formula, system, theory, remark, oxygen-17 quadrupolar coupling C_Q [MHz]
amorphous InGaZnO4 quenched at 3 K/ps, "O atom (bonded to 3 In; to 3 In and 1 Ga without the defect; 2.63 Å from the defect) at an O vacancy (charge +2; the missing O was bonded to 1 In, 1 Ga and 1 Zn; nearest metals Zn at 2.2 Å, Ga at 2.5 Å, In at 2.7 Å, Ga at 3.2 Å and In at 3.4 Å)", HSE06 on r2SCAN geometries, such values missed their lab check; a learned potential made the glass, 4.44